Calculated properties

Task: estimate the r2SCAN result for a substitutional zinc atom in aluminum (Al) (remark: the same calculation in PBEsol missed its lab check).
Answer: relaxation volume -1.2 Å^3, slope of the defect formation energy versus biaxial strain in the (111) plane (tensile positive) 8 meV/% and dE_f/dε (uniaxial stress ∥ [100], tensile ε > 0) 2 meV/%